Ta4V3C7 [R-3m] by PBEsol+DMFT => max. long-lived d moment (PM state) 0.185 μ_B, largest unscreened (instantaneous) d-shell local moment 1.761 μ_B
LiSr2RuO6 [P2_1/c], K-for-Sr substitution, 1 of 8 replaced by PBEsol+DMFT => max. long-lived d moment (PM state) 0.350 μ_B, largest unscreened (instantaneous) d-shell local moment 1.726 μ_B
Ti4NiCu [P4/mmm] by PBEsol+DMFT => max. long-lived d moment (PM state) 0.101 μ_B, largest unscreened (instantaneous) d-shell local moment 1.674 μ_B, quasiparticle mass renormalization 1.222
Heusler MnCo2Sn, Cu-for-Mn substitution, 1 of 8 replaced by PBEsol+DMFT => max. long-lived d moment (PM state) 3.532 μ_B, largest unscreened (instantaneous) d-shell local moment 3.688 μ_B
TiSbTe [C2/m], neutral antisite Sb on the Ti sublattice, calculated in a cell of 30 atoms by PBEsol+DMFT => max. long-lived d moment (PM state) 0.124 μ_B, largest unscreened (instantaneous) d-shell local moment 1.639 μ_B
Ti3MoRuCo [P4mm], neutral Ti vacancy (next to 4 Co, 4 Ru and 6 Ti), calculated in a cell of 24 atoms by PBEsol+DMFT => max. long-lived d moment (PM state) 0.255 μ_B, largest unscreened (instantaneous) d-shell local moment 1.785 μ_B
CaGa4O7 [C2/c], Mo-for-Ca substitution, 1 of 4 replaced by PBEsol+DMFT => max. long-lived d moment (PM state) 3.803 μ_B, largest unscreened (instantaneous) d-shell local moment 3.867 μ_B
Fe2IrAl3 [P4/mmm] by PBEsol+DMFT => max. long-lived d moment (PM state) 0.502 μ_B, largest unscreened (instantaneous) d-shell local moment 1.690 μ_B, quasiparticle mass renormalization 1.609
NaCu2H2Se2O10 [C2/m], neutral H vacancy, 34-atom cell by PBEsol+DMFT => max. long-lived d moment (PM state) 0.485 μ_B, largest unscreened (instantaneous) d-shell local moment 0.903 μ_B
CsCl-type VRu by PBEsol+DMFT => max. long-lived d moment (PM state) 0.451 μ_B, largest unscreened (instantaneous) d-shell local moment 1.889 μ_B
WRu2Zn [Fm-3m], neutral antisite Zn on the W sublattice, calculated in a cell of 32 atoms by PBEsol+DMFT => max. long-lived d moment (PM state) 0.031 μ_B, largest unscreened (instantaneous) d-shell local moment 1.466 μ_B
Fe3Pt4Cu [P4/mmm] by PBEsol+DMFT => max. long-lived d moment (PM state) 2.589 μ_B, largest unscreened (instantaneous) d-shell local moment 2.822 μ_B
Ca2Rh3AlSi4 [P-4m2] by PBEsol+DMFT => max. long-lived d moment (PM state) 0.060 μ_B, largest unscreened (instantaneous) d-shell local moment 1.153 μ_B
MnBiAsO5 [P-1], Cr-for-Mn substitution, 1 of 4 replaced by PBEsol+DMFT => max. long-lived d moment (PM state) 4.855 μ_B, largest unscreened (instantaneous) d-shell local moment 4.870 μ_B
L12 TiIr3 [Pm-3m] by PBEsol+DMFT => max. long-lived d moment (PM state) 0.060 μ_B, largest unscreened (instantaneous) d-shell local moment 1.565 μ_B, quasiparticle mass renormalization 1.015
Zr2VC [P63/mmc], (10-10) surface, 11.1 Å film by PBEsol+DMFT => max. long-lived d moment (PM state) 2.642 μ_B, largest unscreened (instantaneous) d-shell local moment 3.047 μ_B
Heusler NbCo2Al, neutral antisite Al on the Nb sublattice, calculated in a cell of 32 atoms by PBEsol+DMFT => max. long-lived d moment (PM state) 0.567 μ_B, largest unscreened (instantaneous) d-shell local moment 1.705 μ_B
tetragonal diiron boride, Ga-for-Fe substitution, 1 of 16 replaced by PBEsol+DMFT => max. long-lived d moment (PM state) 1.184 μ_B, largest unscreened (instantaneous) d-shell local moment 2.071 μ_B
Sr3Ni [P6_322] by PBEsol+DMFT => max. long-lived d moment (PM state) 0.000 μ_B, largest unscreened (instantaneous) d-shell local moment 0.768 μ_B, quasiparticle mass renormalization 1.013
CrAg3Se4 [P-43m], Cd-for-Ag substitution, 1 of 12 replaced by PBEsol+DMFT => max. long-lived d moment (PM state) 2.199 μ_B, largest unscreened (instantaneous) d-shell local moment 2.723 μ_B
YMnCrSi2 [I-4m2], Lu-for-Y substitution, 1 of 5 replaced by PBEsol+DMFT => max. long-lived d moment (PM state) 1.934 μ_B, largest unscreened (instantaneous) d-shell local moment 2.611 μ_B
Mn2SCl2 [C2/m], neutral antisite S on the Mn sublattice, calculated in a cell of 30 atoms by PBEsol+DMFT => max. long-lived d moment (PM state) 4.824 μ_B, largest unscreened (instantaneous) d-shell local moment 4.841 μ_B
NaPdO6I [P312] by PBEsol+DMFT => max. long-lived d moment (PM state) 0.000 μ_B, largest unscreened (instantaneous) d-shell local moment 1.105 μ_B
TlFeS2 [C2/m], neutral S vacancy (site 1 of 2), calculated in a cell of 32 atoms by PBEsol+DMFT => max. long-lived d moment (PM state) 2.728 μ_B, largest unscreened (instantaneous) d-shell local moment 2.932 μ_B
LaRhPtAl2 [P4/nmm], (100) surface plane, 6.5 Å thick by PBEsol+DMFT => max. long-lived d moment (PM state) 0.053 μ_B, largest unscreened (instantaneous) d-shell local moment 1.153 μ_B, quasiparticle mass renormalization 1.023
TiMn2Sb [Fm-3m], (110) surface plane, 4.2 Å thick by PBEsol+DMFT => max. long-lived d moment (PM state) 1.899 μ_B, largest unscreened (instantaneous) d-shell local moment 2.637 μ_B, quasiparticle mass renormalization 3.784
Mg15Co [P-6m2] by PBEsol+DMFT => max. long-lived d moment (PM state) 0.479 μ_B, largest unscreened (instantaneous) d-shell local moment 1.319 μ_B
cubic Laves phase HfFe2, Ta-for-Hf substitution, doped with 25% tantalum by PBEsol+DMFT => max. long-lived d moment (PM state) 0.933 μ_B, largest unscreened (instantaneous) d-shell local moment 2.023 μ_B
Ni2SnSb [P-6m2] by PBEsol+DMFT => max. long-lived d moment (PM state) 0.067 μ_B, largest unscreened (instantaneous) d-shell local moment 0.965 μ_B
AlVO3 [C2/m] by PBEsol+DMFT => max. long-lived d moment (PM state) 1.933 μ_B, largest unscreened (instantaneous) d-shell local moment 2.144 μ_B
iron arsenide, thin (001)-oriented layer, around 9 angstroms thick, outermost arsenic swapped out for phosphorus by PBEsol+DMFT => max. long-lived d moment (PM state) 1.352 μ_B, largest unscreened (instantaneous) d-shell local moment 2.069 μ_B, quasiparticle mass renormalization 2.225
VPt2Pd6 [Fmmm] by PBEsol+DMFT => max. long-lived d moment (PM state) 0.339 μ_B, largest unscreened (instantaneous) d-shell local moment 1.923 μ_B